Calculations on the neutral point defect Ar_i in beta-BiKS2 (supercell size: 28 atoms) with r2SCAN yield a largest displacement magnitude among host-lattice atoms of 0.351 Å.

Calculations on the neutral point defect Li_i in TaLi2SbO6 in R3 (supercell size: 40 atoms) with PBEsol yield a largest displacement magnitude among host-lattice atoms of 0.482 Å.

Calculations on the neutral point defect Li_i in ordered Ba0.5Sr0.5HfO3 in Cmmm (supercell size: 30 atoms) with PBE yield a largest displacement magnitude among host-lattice atoms of 0.387 Å.

Calculations on the neutral point defect B_i in Nb4TaCN4 in P3m1 (supercell size: 40 atoms) with PBE yield a largest displacement magnitude among host-lattice atoms of 0.072 Å.

With r2SCAN, we obtain for the neutral point defect Li_i in Sn6GeSi5 in P1 (supercell size: 24 atoms) a largest displacement magnitude among host-lattice atoms of 0.095 Å.

With PBEsol, we obtain for the neutral point defect N_i in ordered Sn1.5Ge1.5N4 in R-3m (supercell size: 28 atoms) a largest displacement magnitude among host-lattice atoms of 0.659 Å.

With PBEsol, we obtain for the neutral point defect H_i in TiHf2C3 in I4/mmm (supercell size: 30 atoms) a largest displacement magnitude among host-lattice atoms of 0.124 Å.

Calculations on a neutral Si interstitial in SnSi2 in P3m1 (24-atom cell) with PBEsol yield a largest displacement magnitude among host-lattice atoms of 1.967 Å.

Calculations on a neutral Li interstitial in MnZnAl4Te8 in P1 (28-atom cell) with PBEsol yield a largest displacement magnitude among host-lattice atoms of 0.269 Å.

With r2SCAN, we obtain for the neutral point defect V_Re (site 3 of 3) in Re7B3 in P6_3mc (supercell size: 40 atoms) a largest displacement magnitude among host-lattice atoms of 0.245 Å.

With PBE, we obtain for the neutral point defect C_i in SnSi5C6 in P3m1 (supercell size: 36 atoms) a largest displacement magnitude among host-lattice atoms of 0.609 Å.

With PBE, we obtain for a neutral H interstitial in ZnO in F-43m (32-atom cell) a largest displacement magnitude among host-lattice atoms of 0.422 Å.

With PBEsol, we obtain for the neutral point defect H_i in MnS in R-3m (supercell size: 28 atoms) a largest displacement magnitude among host-lattice atoms of 0.533 Å.

With PBEsol, we obtain for the neutral point defect N_i in Sn3Cu2Au in P-1 (supercell size: 24 atoms) a largest displacement magnitude among host-lattice atoms of 0.394 Å.

With PBEsol, we obtain for the neutral point defect N_i in AlInScN3 in P3m1 (supercell size: 24 atoms) a largest displacement magnitude among host-lattice atoms of 0.566 Å.

With PBEsol, we obtain for the neutral point defect H_i in beta-GaN (supercell size: 32 atoms) a largest displacement magnitude among host-lattice atoms of 0.183 Å.

Calculations on the neutral point defect P_i in GaIn2B3N3P3 in P31m (supercell size: 36 atoms) with PBE yield a largest displacement magnitude among host-lattice atoms of 1.104 Å.

With PBE, we obtain for the neutral point defect O_i in ordered Ge0.75Si0.25O2 in Cmmm (supercell size: 24 atoms) a largest displacement magnitude among host-lattice atoms of 0.685 Å.

With PBEsol, we obtain for the neutral point defect Cu_i in Al4Ga3P7 in R3m (supercell size: 42 atoms) a largest displacement magnitude among host-lattice atoms of 0.076 Å.

With PBEsol, we obtain for the neutral point defect Si_i in sinoite (Si2N2O) (supercell size: 30 atoms) a largest displacement magnitude among host-lattice atoms of 0.594 Å.

Calculations on the neutral point defect H_i in AlCsO2 in Fd-3m (supercell size: 32 atoms) with LDA yield a largest displacement magnitude among host-lattice atoms of 0.400 Å.

Calculations on the neutral point defect Cu_i in SnNaSb in P6_3mc (supercell size: 24 atoms) with r2SCAN yield a largest displacement magnitude among host-lattice atoms of 0.294 Å.

Calculations on the neutral point defect H_i in ordered Ge1.5Si1.5N4 in P31c (supercell size: 28 atoms) with PBE yield a largest displacement magnitude among host-lattice atoms of 0.094 Å.

With PBE, we obtain for the neutral point defect F_i in zinc-blende Sn0.5Ge0.5 (supercell size: 32 atoms) a largest displacement magnitude among host-lattice atoms of 0.025 Å.